Within DSH+SOC, ordered Hf0.5Zr0.5O2 [Pc] (biaxially strained by +1% in the (001) plane) is found to have a calculated band gap of 6.5 eV. Co3CuAl2 [P4mm] (+3% biaxial strain in the (001) plane) was studied in HSE, where its calculated band gap equals 0.0 eV. HfWS2Se2 [C2/m] was studied in HISS, where its calculated band gap equals 0.0 eV. Within RS-DDH, GaAl2Sb3 [P3m1] (P = 6 GPa) is found to have a calculated band gap of 1.3 eV.